DFT results

Ni substituting for Ru at the Σ3 (111)[1-10] symmetric tilt grain boundary in RuAl with the CsCl structure, lowest-energy site, one solute atom per 0.62 nm² by r2SCAN => minimum Ni-Ru distance from the solute 2.36 angstrom, minimum Ni-Al distance from the solute 2.47 angstrom, Q_Bader(Ni solute) -1.29 e, Ni solute Voronoi volume 12.9 Å^3